Computed values

InGaZnO4 (amorphous, quench rate = 3 K/ps), O atom (bonded to 2 In and 2 Zn; 2.80 Å from the defect) at an O vacancy holding two H (charge 0; as two H on metals; the missing O was bonded to 2 In and 1 Zn; nearest metals In at 2.0 Å, In at 2.1 Å, Zn at 2.2 Å, Ga at 2.9 Å and Zn at 3.3 Å) by LAK on r2SCAN geometries (remark: such values missed their lab check; a learned potential made the glass) → quadrupole coupling C_Q of ¹⁷O -2.53 MHz